Calculated properties

alpha-aluminum oxide, La_Al–V_O pair, total spin moment of 1 μB in the -1 charge state and 0 μB in the -2 charge state; DD-r²SCAN (remark: the spin is unsure); mass-weighted atomic displacement between the relaxed -1 and -2 charge states: 1.83 amu^½ Å; ΔR_max between charge states -1 and -2: 0.17 Å
Mo(110) (clean), band of the antisymmetric deformation of CH3 bonded to three Mo (mixed with the umbrella of CH3 bonded to three Mo; the lower in wavenumber of 2 such; one mode per cell) at the reacting site after the step GaMe3 → GaMe2* + Me*, in-plane cell area of 1.1 nm²; r²SCAN+rVV10 (remark: the product may have lower forms); participation of the named motion in the band: 67 %
single In adatom, θ-TaN(0001) with full NH coverage in place of the next N; rev-vdW-DF2 (remark: an idealized termination); shortest distance to an N atom at the transition state of the lowest-barrier hop: 2.35 Å; hTS of the easiest hop (zero at the clean surface's outermost atom): 0.89 Å; q_Bader at the saddle point of the easiest hop: 0.58 e; absolute Hirshfeld spin moment of the adatom at the saddle point of the easiest hop: 0.00 Bohr magnetons
Ge_Ga-doped α-Ga₂O₃ (R-3c) at 6.25% Ga-site occupancy (2.6×10^21 cm^-3), periodic array of neutral dopants, at the undoped r2SCAN lattice, site symmetry 3; r2SCAN (remark: not checked against measurements); average bond length around Ge: 1.946 Å; minimum nearest-neighbor bond length d_min of Ge: 1.886 Å; largest distance from Ge to a nearest neighbor: 2.006 Å; off-site displacement of the germanium atom: 0.04 Å; mean undoped-host bond length at the substitution site: 1.999 Å
short-circuited Ru(0001)/ZrO₂(111)/Ru(0001) capacitor with a polar Pca2_1 film, 6 cation planes thick, hcp Ru strained to fit the film, abrupt single-domain model, polarization counted from cubic fluorite, with 1/2 H added for each outermost cation at its top interface, polarized away from the top interface; LDA on r²SCAN+rVV10 geometries (remark: the same calculation in HSE06 missed its lab check); EC − EF at the interface that the polarisation points away from: 1.39 eV; φBn at the interface where P points from the film into the electrode: 1.54 eV; p-type SBH (polarization away from the interface): 2.38 eV; hole barrier Φh at the interface with positive bound polarization charge: 2.23 eV
isolated Sb adatom at the B-type step (triangular microfacet) on Hf(0001); r²SCAN+rVV10 (remark: not checked against measurements; the slab's magnetism may be an artefact); adatom binding energy at the foot of the step, relative to the free atom (negative if bound): -5.418 eV
a single Pd adatom at a close-packed step of Al(100); r²SCAN+rVV10 (remark: this method missed its lab check on barriers); hop barrier on the terrace at the top of the step: 1.156 eV; diffusion barrier for hopping along the lower step edge: 0.639 eV; step-descent barrier by hopping, from the upper step edge: 1.375 eV; EES (hopping), descent saddle relative to terrace saddle: 0.246 eV; activation energy for step descent via the exchange mechanism, starting at the upper edge: 0.383 eV; Schwoebel barrier for exchange at the step edge (descent saddle less terrace saddle): -0.746 eV
hydroxylated bixbyite In2O3(111), with 3.4 bridging OH per nm², reaction O-H* + O-In(NMe2)2* → (O)2In(NMe2)* + HNMe2 (later ligand exchange; following O-H* + In(NMe2)3 → O-In(NMe2)2* + HNMe2; the grafted In is bonded to two O of the surface), 1.78 nm² cell; r²SCAN+rVV10; ΔE_ZPE of activation: -0.08 eV
1L-PtSe₂ on polar 1L-Al₂Se₃ (α-In₂Se₃ type), 1×1-on-1×1 interface, polar layer strained to the common lattice, its dipole oriented away from the PtSe₂ adjoining its hexacoordinate side; r²SCAN+rVV10 (remark: not checked against measurements); valence-band maximum (VBM) energy referenced to the upper vacuum level, at a fraction 0.10 of the path from Γ to K: -5.974 eV; VBM weight on layer 1 from the bottom: 0.00 %; VBM weight on layer 2 from the bottom: 100 %; conduction band minimum at M relative to the top vacuum level: -4.972 eV; contribution of layer 1 from the bottom to the conduction band minimum: 98 %; contribution of layer 2 from the bottom to the conduction band minimum: 2 %
zirconium disilicide (Cmcm, #63), helium trapped by the silicon vacancy, lowest-energy Si site; r2SCAN (remark: not checked against measurements); log10 of the vacancy-to-host-atom ratio at which half of the helium is trapped at 100 °C: -25.9; log10 of the vacancy-to-host-atom ratio at which half of the helium is trapped at 400 °C: -14.9; log10 of the vacancy-to-host-atom ratio at which half of the helium is trapped at 800 °C: -9.8
NbAs (I41md), free-standing 1.73 nm thick (100) film, 10 atomic layers, 300 K, current along [010], by projection on atomic spheres; r2SCAN (remark: magnetic here, unlike the bulk, perhaps spuriously; functionals differ widely on its moments); proportion of the total ballistic conductance G_bal on the Nb and As atoms of plane 1 from the top: 19.3 %; proportion of the total ballistic conductance G_bal on the Nb and As atoms of plane 2 from the top: 10.2 %; proportion of the total ballistic conductance G_bal on the Nb and As atoms of plane 3 from the top: 8.9 %; proportion of the total ballistic conductance G_bal on the Nb and As atoms of plane 4 from the top: 5.6 %; proportion of the total ballistic conductance G_bal on the Nb and As atoms of plane 5 from the top: 6.0 %; proportion of the total ballistic conductance G_bal on the Nb and As atoms of plane 6 from the top: 6.0 %
CoSi2 (Fm-3m), K migration by the vacancy mechanism, on Si's site, paired with a vacancy of Si, rich limits set by the pure elements or spontaneous vacancies, ignoring other compounds; PBEsol on r²SCAN geometries (remark: the same calculation in r2SCAN missed its lab check; an upper bound; diffusion in real samples may be far faster); Q with thermal equilibrium vacancies (Co-rich limit): 1.25 eV; Q with thermal equilibrium vacancies (Si-rich limit): 2.12 eV
regular C-C bond with an additional N near the polar 4H-SiC/SiO₂ interface (model 4), distance from interface 1 1.1 Å, within 4H-SiC, (0001) Si-face in contact with SiO₂; HSE06 (remark: one site in one model; one charge is only metastable; the passivant doesn't stay bonded at the defect; the defect moves or rebonds away from this site; includes a wider rearrangement of the stack; this method missed its lab check); thermodynamic transition level ε(+2/+1) relative to the 4H-SiC valence band maximum: -0.32 eV
rutile stannic oxide (P4₂/mnm, #136), Al_Sn–N_O pair, charge -1, spin 1/2, about C2v symmetry, nucleus: O with 3 Sn at 2.05 to 2.07 Å, 3.22 Å from the atom with the most spin, mean of 2 alike; HSE06; isotropic hyperfine parameter a for ¹⁷O: 2.62 MHz; anisotropic part b of the ¹⁷O hyperfine interaction (A∥ = a_iso + 2b): 0.32 MHz; eQV_zz/h at the ¹⁷O nucleus: 6.34 MHz; nuclear quadrupole coupling asymmetry η: 0.22; atomic spin population (Voronoi partitioning): -0.003 electrons; atomic p spin population ρp (PAW sphere): -0.002 electrons
HfZrO4 (Pc), Sr on Hf's site next to Ti on Hf's site, polar orthorhombic phase, Hf and Zr in alternate (001) planes, charge -1, spin 1/2, about C1 symmetry, nucleus: O with 1 O at 2.07 Å, 1 Hf at 2.08 Å, 1 Zr at 2.10 Å and 1 Sr at 2.33 Å, with the most spin; HSE06 (remark: this charge is never the stable one); smallest-magnitude principal value of the ¹⁷O hyperfine tensor: 38.6 MHz; principal component of A(¹⁷O) with the second-largest magnitude: 39.7 MHz; principal component of A(¹⁷O) with the largest absolute value: -248 MHz; A_iso^core(¹⁷O): 82.1 MHz
amorphous mixed oxide of indium, gallium and zinc in the atomic proportions 1:4:1, Ga atom (bonded to 4 O; 3.58 Å from the defect) at an O vacancy holding one H (charge +1; as H on metal; the missing O was bonded to 3 Ga; nearest metals Ga at 1.7 Å, Ga at 1.9 Å, Ga at 2.4 Å, Ga at 3.6 Å and Ga at 3.8 Å); HSE06 on r²SCAN geometries (remark: such values missed their lab check; a learned potential made the glass); ⁷¹Ga quadrupolar coupling constant C_Q: -24.0 MHz
β-gallium(III) oxide, F_O–Li_Ga pair, q = -1, sites: O (3 Ga at 1.84–1.94 Å) and Ga (4 O at 1.84–1.87 Å); r2SCAN (remark: such values missed their lab check); O 1s ΔBE (initial state, defective minus perfect crystal, 2-atom average at 2.3 Å from the defect center): -1.75 eV; O 1s initial-state CLS (binding-energy scale, perfect-crystal reference) of one atom at a distance of 2.5 Å from the defect centre: -1.42 eV; O 1s ΔBE (initial state, defective minus perfect crystal, 2-atom average at 3.1 Å from the defect center): -0.13 eV; O 1s ΔBE (initial state, defective minus perfect crystal, 2-atom average at 3.2 Å from the defect center): -0.29 eV; O 1s initial-state CLS (binding-energy scale, perfect-crystal reference) of one atom at a distance of 3.5 Å from the defect centre: -0.04 eV; O 1s ΔBE (initial state, defective minus perfect crystal, 2-atom average at 3.6 Å from the defect center): -0.12 eV
BN (F-43m), F migration by the vacancy mechanism, path: the lowest for long-range travel, on N's site, paired with a vacancy of N, charge +3; r2SCAN (remark: the pair may not be bound; not checked against measurements); E_mig: 6.01 eV
otherwise clean GaAs(001)-β2(2×4), reaction PH3(g) + CH3* → PH2* + CH4(g) (exchange with a surface group; the molecule's H atom bonds to the surface group's C atom, and the rest of the molecule stays on the surface) at a surface Ga atom at the trench's edge, a neighbouring As bears H, 2.55 nm² cell; r²SCAN+rVV10 (remark: not checked against measurements); reaction energy from separated reactants to separated products: -0.23 eV; reaction energy ΔE, separated reactants → separated products, at the most favorable site found: -0.74 eV; energy of the adsorbed products relative to the separated reactants, before desorption: -0.45 eV; E_des of the gaseous product: 0.22 eV
C₂H₄ adsorbed on the Al/Cu-terminated (001) surface of η2-CuAl, indexed with b < c < a; detailed balance with unit sticking on r²SCAN+rVV10//rev-vdW-DF2 (remark: the same calculation in rev-vdW-DF2 missed its lab check on binding energies); log10 of the rate constant for desorption in s⁻¹ at 200 °C: 2.6; log10 of the rate constant for desorption in s⁻¹ at 300 °C: 5.1; log10 of the rate constant for desorption in s⁻¹ at 400 °C: 6.8
cubic scandia, N_O–V_O pair, charge -1, C1 symmetry, local vibrational mode: the only one; PBEsol at r²SCAN's lattice (remark: its lab check passed, but had no case like this; may lie within the host's longitudinal optical band); harmonic frequency ω: 694 cm⁻¹
hydroxylated wurtzite ZnO(10-10), with 3.0 terminal OH, 3.0 bridging OH and 3.0 H2O per nm², surface O atom (bonded to H and Zn, and to Hf of the adsorbate; donating an H bond to O; 0.1 Å below the adsorbate-free surface's top heavy atom) beside the adsorbed product of the step O-H* + Hf(NMe2)4 → O-Hf(NMe2)3* + HNMe2, coverage 0.75 per nm²; HSE06 ΔSCF on r²SCAN+rVV10 geometries (remark: its lab check passed, but had no case like this; the product may have lower forms); EB(O 1s) (adsorbate-free surface E_vac = 0, calibrated to one experimental line): 535.52 eV; O 1s core-level shift with respect to the substrate line: 0.57 eV
gaseous MnCp(CO)2(PH3), name: dicarbonyl(cyclopentadienyl)(phosphine)manganese; ωB97M-V//ωB97X-D3(BJ) (remark: not checked against measurements; the double hybrid and the other functionals disagree); vertical ionization energy: 7.08 eV; IP_ad: 6.64 eV; adiabatic electron affinity (anion is a weakly bound complex of fragments): 0.02 eV
the reaction Si2H6* + F* → SiH3SiH2* + HF* on Si-terminated tetragonal MoSi2(112) precovered with 14.5 F per nm², 1.24 nm² cell; harmonic transition-state theory on rev-vdW-DF2 (remark: this method missed its lab check on clean surfaces' barriers; the surface itself rearranges; an adsorbed state may be short-lived; the layer rearranges into a higher form than its reference, and a lower one may exist; the layer has a lower arrangement that the search missed; the barrier may be too high, as the path starts above the reactants' lowest state; may include a further rebuilding of the surface); lg(k_rev/s⁻¹) at 300 °C, site-normalised, unit coverages: 0.5
Ag(111) slab, initially bare, with H surface coverage of 10.4 atoms per square nanometre, surface area of 0.86 nm² per cell; r²SCAN+rVV10 (remark: this method missed its lab check on level shifts); electronic work function: 4.89 eV; ΔWF vs. unmodified surface: 0.38 eV
V_O+2H complex in a-GaZnO (Ga:Zn = 1:5); HISS (remark: a learned potential made the glass; not checked against measurements); reaction energy per H for filling the vacancy with H from H₂(g), standard deviation over sites (q = 0 empty, q = 0 filled, EF at CBM): 0.26 eV; reaction energy per H for filling the vacancy with H from H₂(g), standard deviation over sites (q = +2 empty, q = 0 filled, EF at CBM): 0.37 eV
amorphous In-Ga-O with In:Ga = 1:2, In atom (bonded to 5 O at 2.09 to 2.19 Å), non-defective cell, melt-quench realization 8; HSE06 on r²SCAN geometries (remark: such values missed their lab check, which had only other elements; a learned potential made the glass); C_Q (e²qQ/h) of ¹¹⁵In: 67 MHz
AlN(0001) terminated by NH₂ on 75 % and NH₃ on 25 % of the top-layer Al atoms, recoil ejection of Al(NH2) from the surface, COM kick to Al(NH₂) along the outward normal, E_recoil = 13.92 eV, 3 Al-N bonds to slab, group's Al at depth 2.42 Å from topmost atom, A_cell = 1.00 nm², T = 0 K, one run; r²SCAN molecular dynamics (remark: may be off, as the trajectory didn't conserve energy well); ΔPE at 372.81 fs: 11.17 eV; ΔPE at 416.59 fs: 11.54 eV
a shorted capacitor of polar (Pca21) Hf0.5Zr0.5O2 (001) between N-ended TiN(111) electrodes, 8 cation planes thick, ordered alloy, rock-salt TiN strained to fit the film, abrupt single-domain model, polarization counted from cubic fluorite, with 1/2 O removed for each outermost cation at its top interface, polarized away from the top interface; PBEsol with a finer k-mesh on r²SCAN+rVV10 geometries (remark: not checked against measurements; an electrode reconstructed in the reference capacitor; includes any change in the interface's reconstruction); formation energy of the O-deficient interface from the stoichiometric one, referenced to O₂ at 0 K without correction: 1.58 eV per O removed
amorphous Ga-Zn oxide (Ga:Zn = 2:1), Ga atom (bonded to 4 O at 1.84 to 1.89 Å) (the higher in coupling of 2 such), defect-free, quenched sample 4; r2SCAN (remark: such values missed their lab check; a learned potential made the glass); ⁷¹Ga quadrupolar coupling constant C_Q: 25.0 MHz; asymmetry parameter of the nuclear quadrupole interaction: 0.36
ZnEt2 adsorbed on bare monoclinic ZrO2(001), molecular adsorption, coverage 0.93 nm⁻²; rev-vdW-DF2//r²SCAN+rVV10 (remark: not checked against measurements; the surface is metastable, as it has a lower form); electronic adsorption energy ΔE_ads, exothermic negative: -1.26 eV
RhO(hfac)* → Rh(hfac)* + O* on Rh(100), hfac: hexafluoroacetylacetonate; harmonic transition-state theory on r²SCAN+rVV10//rev-vdW-DF2 (remark: the same calculation in rev-vdW-DF2 missed its lab check on barriers; a bond is so stretched that an adsorbate may be little more than its pieces); lg(k_rev/s⁻¹) at 300 °C, site-normalised, unit coverages: 9.2